First-principles data

Within SCAN, trigonal InScN2 (P3m1, #156) is found to have a conduction-band effective mass of 0.21 m0.
Within PW91, trigonal TiSiC2 (P3m1, #156) (remark: doubtful) is found to have a conduction-band effective mass of 0.82 m0.
orthorhombic CaGeCS (Pmm2, #25) was studied in DFT-PBEsol (remark: doubtful: the gap is so narrow that the bands may be inverted), where its conduction-band effective mass equals 0.22 m0.
Within DFT (r2SCAN), CsInS2 (I4/mcm) is found to have a conduction-band effective mass of 0.33 m0.
Within DFT-PBE, tetragonal HfZr3O8 (P-4m2, #115) (biaxial ε∥ = -2.4%, (001) plane) is found to have a conduction-band effective mass of 0.96 m0.
Within DFT-PBEsol, rhombohedral Ag3AsSe3 (R3c, #161) (under an applied pressure of 1.5 GPa) (remark: doubtful: the gap is so narrow that the bands may be inverted) is found to have a conduction-band effective mass of 0.43 m0.
Within DFT (LDA), tetragonal Pb2HfZrO6 (P4/mmm, #123) (remark: doubtful) is found to have a conduction-band effective mass of 0.26 m0.
Li8GeO6 (R-3) was studied in DFT-PBE, where its conduction-band effective mass equals 0.66 m0.
ScIn2GaN4 (P3m1) (+1.2% biaxial strain in the (0001) plane) was studied in DFT-PBE, where its conduction-band effective mass equals 0.14 m0.
rutile ZnF2 (P42/mnm, #136) (biaxial ε∥ = +2.4%, (001) plane) was studied in DFT (LDA), where its conduction-band effective mass equals 0.43 m0.
AlSi2NbO8 (I-4m2) was studied in DFT (r2SCAN), where its conduction-band effective mass equals 1.62 m0.
Within DFT-PBEsol, rhombohedral MgHgSeTe (R3m, #160) (remark: doubtful: the gap is so narrow that the bands may be inverted) is found to have a conduction-band effective mass of 0.04 m0.
orthorhombic MgSiAs2O8 (Amm2, #38) (+2% strain along [010], no Poisson relaxation) was studied in DFT-PBEsol, where its conduction-band effective mass equals 0.39 m0.
cubic Rb2NiF6 (Fm-3m, #225) was studied in DFT-PBE, where its conduction-band effective mass equals 3.69 m0.
Within DFT (LDA), a sheet of InSe (+4.8% in-plane biaxial strain) is found to have a conduction-band effective mass of 0.16 m0.
tetragonal SrPbTi2O6 (P4/mmm, #123) (-2% strain applied along the [001] axis) was studied in WC (remark: doubtful), where its conduction-band effective mass equals 0.61 m0.
Within LAK, HfZr3S8 (Amm2) is found to have a conduction-band effective mass of 0.28 m0.
Within WC, a sheet of InGaS2 is found to have a conduction-band effective mass of 0.21 m0.
Within PBE+D3(BJ), monoclinic In3SbS2Se4 (Cm, #8) (+1.5% strain applied along the [100] axis) is found to have a conduction-band effective mass of 0.13 m0.
Within GFN1-xTB (tight binding), WMo3S3Se5 (P3m1) (-1.5% biaxial strain in the (0001) plane) (remark: doubtful: it relaxed to a cell whose proportions differ from the given one's by over 8%) is found to have a conduction-band effective mass of 1.03 m0.
trigonal CdPbTe2 (P3m1, #156) was studied in DFT (r2SCAN), where its conduction-band effective mass equals 0.33 m0.
monoclinic Mg6ZnO7 (C2/m, #12) (biaxial ε∥ = -0.5%, (100) plane) was studied in DFT-PBEsol, where its conduction-band effective mass equals 0.34 m0.
Within DFT-PBEsol, YScInN3 (Imm2) is found to have a conduction-band effective mass of 0.38 m0.
Hf2ZrTiO8 (C222) (+1.5% biaxial strain in the (001) plane) was studied in DFT (r2SCAN), where its conduction-band effective mass equals 1.01 m0.